compound & symmetry & functional & result \\
\hline
TaVSi & P4/nmm & PET-OMat-S (machine-learned potential) & modulus of rigidity (Hill average) 76.80 GPa; modulus of elasticity (Hill average) 204.2 GPa; elastic constant C11 245.6 GPa; elastic constant C12 221.8 GPa; elastic constant C13 118.9 GPa; elastic constant C33 390.1 GPa \\
V4Mo3 & R-3m, #166 & PET-OMAD-S (machine-learned potential) & modulus of rigidity (Hill average) 47.37 GPa; modulus of elasticity (Hill average) 132.0 GPa; elastic constant C11 263.6 GPa; elastic constant C12 166.7 GPa; elastic constant C13 184.8 GPa; elastic constant C33 249.4 GPa \\
Cs2ZnCdAs2 & P-4m2, #115 & PBEsol & modulus of rigidity (Hill average) 12.75 GPa; modulus of elasticity (Hill average) 31.64 GPa; ΔE_mix vs. P4/nmm CsCdAs and P4/nmm CsZnAs 22.12 meV/atom; Poisson's ratio (Hill) 0.240; aggregate compressional wave velocity V_P 2.575 km s⁻¹; transverse sound velocity v_t of the polycrystalline aggregate 1.505 km s⁻¹ \\
Zr8In4Al3Ga & I4/mmm, #139 & PET-MAD-S 1.6 (machine-learned potential) & modulus of rigidity (Hill average) 49.86 GPa; modulus of elasticity (Hill average) 126.9 GPa; highest Γ-point phonon frequency of the simulation cell 315.4 cm^-1; ΔE_mix vs. P4/mmm Zr2InAl and P4/mmm Zr2InGa -0.990 meV/atom; Poisson's ratio (Hill) 0.273; aggregate compressional wave velocity V_P 4.850 km s⁻¹ \\
Ti2WNi & Cmmm, #65 & PET-OMat-S (machine-learned potential) & modulus of rigidity (Hill average) 52.06 GPa; modulus of elasticity (Hill average) 141.2 GPa; Poisson's ratio (Hill) 0.356; aggregate compressional wave velocity V_P 4.970 km s⁻¹; transverse sound velocity v_t of the polycrystalline aggregate 2.348 km s⁻¹; Debye temperature from elastic constants 319.9 K \\
Y6Ni2Li3CuAl6 & P-6, #174 & PET-OMat-S (machine-learned potential) & modulus of rigidity (Hill average) 29.60 GPa; modulus of elasticity (Hill average) 76.12 GPa; highest Γ-point phonon frequency of the simulation cell 391.9 cm^-1; ΔE_mix vs. P-62m Y3NiCu2Al3 and P-62m Y3NiLi2Al3 -0.110 meV/atom; Poisson's ratio (Hill) 0.286; aggregate compressional wave velocity V_P 4.862 km s⁻¹ \\
Sr3InAlSi2 & Imm2, #44 & PET-MAD-S 1.6 (machine-learned potential) & modulus of rigidity (Hill average) 32.63 GPa; modulus of elasticity (Hill average) 78.87 GPa; Poisson's ratio (Hill) 0.209; aggregate compressional wave velocity V_P 4.834 km s⁻¹; transverse sound velocity v_t of the polycrystalline aggregate 2.933 km s⁻¹; Debye temperature from elastic constants 314.7 K \\
Al4GaN3As2 & P1 & PET-MAD-S 1.6 (machine-learned potential) & modulus of rigidity (Hill average) 75.84 GPa; modulus of elasticity (Hill average) 190.9 GPa; highest Γ-point phonon frequency of the simulation cell 632.3 cm^-1; ΔE_mix vs. C2 Ga5N3As2 and C2 Al5N3As2 14.47 meV/atom; Poisson's ratio (Hill) 0.259; empirically estimated Vickers hardness 11.45 GPa \\